Benchmark for cinnabar-type HgO

Formation energy
- calculated, revPBE+D3(BJ): -0.274 eV/atom
- calculated, HSE06+D3: -0.289 eV/atom
- calculated, r2SCAN+rVV10: -0.445 eV/atom
- calculated, optPBE-vdW: -0.383 eV/atom
- calculated, PBE+D3(BJ): -0.343 eV/atom
- calculated, MACE-MPA-0+D3(BJ) (machine-learned potential): -0.464 eV/atom
- calculated, r2SCAN+D4: -0.43 eV/atom
- calculated, r2SCAN+D3(BJ): -0.404 eV/atom
- calculated, RPA@r2SCAN: -0.401 eV/atom
- calculated, vdW-DF-C09: -0.788 eV/atom
- calculated, PBE+D4: -0.326 eV/atom
- calculated, DFT-LDA: -0.704 eV/atom
- calculated, rev-vdW-DF2: -0.396 eV/atom
- measured: -90.5 kJ/mol, or -0.469 eV/atom (formation enthalpy, yellow, hexagonal)
- measured: -21.4 kcal/mol, or -0.464 eV/atom (formation enthalpy, hexagonal, 298 K)

Density
- calculated, r2SCAN+rVV10: 11.21 g/cm³
- calculated, DFT (PBEsol): 10.91 g/cm³
- calculated, HSE06+D3: 10.42 g/cm³
- calculated, r2SCAN+D3(BJ): 11.09 g/cm³
- calculated, PBE+D3(BJ): 10.61 g/cm³
- calculated, rev-vdW-DF2: 10.81 g/cm³
- calculated, r2SCAN+D4: 10.97 g/cm³
- measured: 11.14 g/cm³ (trigonal)
- measured: 11000 kg/m³, or 11 g/cm³ (trigonal, P3(1,2)21)

Lattice constant c
- calculated, r2SCAN+D3(BJ): 8.76 Å
- calculated, r2SCAN+rVV10: 8.731 Å
- calculated, PBE+D3(BJ): 8.812 Å
- calculated, DFT (PBEsol): 8.743 Å
- calculated, HSE06+D3: 8.852 Å
- measured: 8.681 Å (trigonal)